{"formula": "reaction RhCp(CO)2(g) + 25/4 O2(g) → Rh(s) + 5 CO2(g) + 2 CO(g) + 5/2 H2O(g)", "xc": "ωB97M(2) with measured sublimation enthalpies", "remark": "the same calculation in ωB97M-V missed its lab check", "reaction enthalpy at 298 K [eV]": -26.57}
{"formula": "overall reaction WF6(g) + 6 Zn(C2H5)2(g) → W(s) + 6 Zn(C2H5)F(g) + 6 C2H4(g) + 3 H2(g)", "xc": "ωB97M(2) with measured sublimation enthalpies", "remark": "the same calculation in ωB97M-V missed its lab check", "reaction enthalpy at 298 K [eV]": 4.06}
{"formula": "reaction Ir(hfac)(CO)2(g) + BH3(g) → Ir(s) + BH2OC(CF3)(CHC(CF3)(O))(g) + 2 CO(g) + 1/2 H2(g)", "case": "hfac: hexafluoroacetylacetonate", "xc": "ωB97M(2) with measured sublimation enthalpies", "remark": "the same calculation in ωB97M-V missed its lab check", "reaction enthalpy at 298 K [eV]": -0.29}
{"formula": "overall reaction 5 Mo(CO)6(g) + 6 SiH2I2(g) → Mo5Si3(s) + 3 SiI4(g) + 30 CO(g) + 6 H2(g)", "xc": "CCSD(T) with measured sublimation enthalpies and rev-vdW-DF2's formation energy of the solid", "reaction enthalpy at 298 K [eV]": 9.04}
{"formula": "the reaction Cu(hfac)(cod)(g) + 3 [Al(CH3)2Cl]2(g) → CuAl2(s) + Al(hfac)(CH3)2(g) + 3 Al(CH3)Cl2(g) + cod(g) + 7/3 CH3CCH(g) + 35/6 H2(g)", "case": "cod: 1,5-cyclooctadiene, hfac: hexafluoroacetylacetonate", "xc": "ωB97M(2) with measured sublimation enthalpies and rev-vdW-DF2's formation energy of the solid", "remark": "the same calculation in ωB97M-V missed its lab check", "reaction enthalpy at 298 K [eV]": 8.61}
{"formula": "net deposition reaction TaF5 (g) + 13⁄4 SiH2Cl2 (g) -> TaSi2 (s) + 5⁄4 SiF4 (g) + 13⁄2 HCl (g)", "xc": "CCSD(T) with measured sublimation enthalpies and rev-vdW-DF2's formation energy of the solid", "reaction enthalpy at 298 K [eV]": 1.40}
{"formula": "reaction TiCl4(g) + 5/2 SiH3N(CH3)2(g) → TiSi2(s) + 5/2 CH3NCH2(g) + 1/2 SiCl2(g) + 7/2 H2(g) + 3 HCl(g)", "xc": "CCSD(T) with measured sublimation enthalpies and rev-vdW-DF2's formation energy of the solid", "reaction enthalpy at 298 K [eV]": 5.35}
{"formula": "reaction MoI4(g) + 4/3 Si3H8(g) → MoSi2(s) + 2 SiI2(g) + 16/3 H2(g)", "xc": "CCSD(T) with measured sublimation enthalpies and rev-vdW-DF2's formation energy of the solid", "reaction enthalpy at 298 K [eV]": -1.97}
{"formula": "reaction Ru(EtCp)(dmpd)(g) + 29/2 O2(g) → Ru(s) + 14 CO2(g) + 9 H2(g) + H2O(g)", "case": "dmpd: 2,4-dimethylpentadienyl", "xc": "ωB97M-V with measured sublimation enthalpies", "remark": "this method missed its lab check", "reaction enthalpy at 298 K [eV]": -59.59}
{"formula": "gas–solid reaction PtF6(g) + 2 NH3(g) -> Pt(s) + N2(g) + 6 HF(g)", "xc": "CCSD(T) with measured sublimation enthalpies", "reaction enthalpy at 298 K [eV]": -10.56}
{"formula": "reaction Ni(CH2CHCH2)2(g) + 4 SiH3N(CH3)2(g) → NiSi2(s) + 2 SiH3CH2CHCH2(g) + 4 HN(CH3)2(g) + H2(g)", "xc": "ωB97M-V with measured sublimation enthalpies and rev-vdW-DF2's formation energy of the solid", "remark": "this method missed its lab check", "reaction enthalpy at 298 K [eV]": -1.96}
{"formula": "reaction Ni(tmeda)Cl2(g) + BH3(g) → Ni(s) + BHCl2(g) + 2 C2H2(g) + 2 HCN(g) + 6 H2(g)", "case": "tmeda: tetramethylethylenediamine", "xc": "ωB97M(2) with measured sublimation enthalpies", "remark": "the same calculation in ωB97M-V missed its lab check", "reaction enthalpy at 298 K [eV]": 7.77}
{"formula": "reaction Sc(MeCp)3(g) + 1/2 Si2H6(g) → ScSi(s) + 3 cyclo[C(CH2)CHCHCHCH](g) + 3 H2(g)", "xc": "CCSD(T) with measured sublimation enthalpies and rev-vdW-DF2's formation energy of the solid", "reaction enthalpy at 298 K [eV]": 5.17}
{"formula": "reaction Ni(dmap)2(g) + 5 AlH3(N(CH3)3)(g) → NiAl3(s) + 2 AlH2(dmap)(g) + 5 N(CH3)3(g) + 11/2 H2(g)", "case": "dmap: 1-dimethylamino-2-propoxide", "xc": "CCSD(T) with measured sublimation enthalpies and rev-vdW-DF2's formation energy of the solid", "reaction enthalpy at 298 K [eV]": -3.18}
{"formula": "the reaction 2 MoOCl4(g) + B2H6(g) → Mo(s) + MoO2Cl2(g) + 2 BCl3(g) + 3 H2(g)", "xc": "CCSD(T) with measured sublimation enthalpies", "reaction enthalpy at 298 K [eV]": -3.95}
{"formula": "overall reaction 5 Ti(CH3)Cl3(g) + 7 Si3H8(g) → Ti5Si3(s) + 3 SiH3CH3(g) + 15 SiH3Cl(g) + 2 CH4(g)", "xc": "CCSD(T) with measured sublimation enthalpies and rev-vdW-DF2's formation energy of the solid", "reaction enthalpy at 298 K [eV]": -6.56}